gas-phase dissociation TiH(vinyl)3 → Ti(vinyl)3 + H by CCSD(T)//ωB97X-D3(BJ) (remark: not checked against measurements; some of this molecule's thresholds have a large triples correction) => bond strength (BDE, 0 K) 2.60 eV
WF6(thf) → WF5(thf) + F in the gas phase, thf: tetrahydrofuran by r2SCAN-D4//ωB97X-D3(BJ) (remark: not checked against measurements) => bond strength (BDE, 0 K) 4.17 eV
gas-phase dissociation V(SMe)4 → V(SMe)3 + SMe by PBE0-D3(BJ)//ωB97X-D3(BJ) (remark: not checked against measurements) => bond strength (BDE, 0 K) 2.59 eV
gas-phase dissociation V(NtBu)Br3 → VBr3 + NtBu by PBE0-D3(BJ)//ωB97X-D3(BJ) (remark: not checked against measurements; the double hybrid and the other functionals disagree) => bond strength (BDE, 0 K) 3.68 eV
gas-phase dissociation PtCpMe3 → PtCpMe2 + CH3 by r2SCAN-D4//ωB97X-D3(BJ) (remark: not checked against measurements) => bond strength (BDE, 0 K) 2.06 eV
gas-phase dissociation Ga(OH)(Me-amd)2 → Ga(OH)(Me-amd) + Me-amd, Me-amd: N,N'-dimethylacetamidinato by ωB97M-V//ωB97X-D3(BJ) (remark: not checked against measurements) => bond strength (BDE, 0 K) 3.70 eV
the gas-phase dissociation Fe(CO)3(py) → Fe(CO)2(py) + CO, py: pyridine by r2SCAN-D4//ωB97X-D3(BJ) (remark: not checked against measurements) => bond strength (BDE, 0 K) 1.74 eV